DFT results

[r2SCAN meta-GGA] LaY2Ge6 (space group P-4m2): degree of current spin polarization (negative when minority-spin dominated) = 0.0 %
[r2SCAN meta-GGA] SmAu2Ge2 (space group I4/mmm): degree of current spin polarization (negative when minority-spin dominated) = 0.0 %
[r2SCAN meta-GGA] LaPt2Si (space group Cmcm): degree of current spin polarization (negative when minority-spin dominated) = 0.0 %
[r2SCAN meta-GGA] B20 CoSi: degree of current spin polarization (negative when minority-spin dominated) = 0.0 %